Calculated properties

When ordered Ta₀.₅Nb₀.₅Si₂ (#3) is calculated with r2SCAN meta-GGA, the a-axis length is 4.789 angstrom, the b is 8.291 angstrom, the cell parameter along the c axis is 6.566 angstrom and the cell angle beta (conventional cell) is 90.00 deg. We ran DFT (PBE) on the (111) surface of NiSi2 (Fm-3m) (15.6 Å film) and found that its work function is 4.6 eV. In experiments on NiSi2 (Fm-3m), the work function is 5.03 eV. When a (010)-oriented Cs₂HfS₃ surface (#11) (7.7-Å-thick slab) is calculated with DFT (PBE) (remark: doubtful: it includes the strain energy of another functional's geometry), the E_surf is 0.0 J/m^2. When a (100)-oriented ordered In₀.₅Ga₀.₅P surface (#31) (8.0-Å-thick slab) is calculated with DFT (PBEsol), the calculated band gap is 1.3 eV. Measurements on bulk In0.5Ga0.5P (alloy, F-43m) find a band gap of 1.9 eV (298 K, direct, random alloy (disordered Ga/In)). When a (10-10)-oriented 2H-AlP surface (13.5-Å-thick slab) is calculated with LAK, the VBM depth below vacuum is 6.1 eV. When a (100)-oriented B19 MoPt surface (4.5-Å-thick slab) is calculated with DFT (PBE), the work function is 5.0 eV. When a (11-20)-oriented Pb₃SSe₂ surface (#164) (6.5-Å-thick slab) is calculated with r2SCAN meta-GGA, the electron affinity (EA) is 4.4 eV. We ran PET-MAD-S 1.6+D3(BJ) (machine-learned potential) on ordered W₀.₇₅Mo₀.₂₅S₂ (#8) and found that its cell volume per atom is 18 Å^3/atom. When the (0001) surface of Al2Cu (P-3m1) (18.7 Å film) is calculated with DFT (PBEsol), the calculated band gap is 0.0 eV. As measured, bulk Al2Cu (Al2Cu type, I4/mcm) has a band gap of 0 eV (a metal, no gap). When ordered Hf₀.₇₅Zr₀.₂₅N (#44) is calculated with PET-OMat-S (machine-learned potential), the bulk modulus K is 238 GPa. When a F dopant on an O site in O₂Th (#139) (-2% (001) epitaxial strain, dopant fraction 1/16) is calculated with HSE06+D3(BJ), the calculated largest spacing between adjacent energy levels near the Fermi level is 5.503 eV, the calculated highest occupied to lowest unoccupied eigenvalue gap is 0.000 eV, the total spin moment per cell is 1 Bohr magnetons and the max. atomic spin moment ms is 0.030 Bohr magnetons. When undoped O2Th (Fm-3m) is measured, the band gap is 5.75 eV. When a (110)-oriented MnNiO₂ surface (#123) (6.5-Å-thick slab) is calculated with DFT (PBE) (remark: not the ground state; doubtful), the magnetization M is 1.5 μB/atom.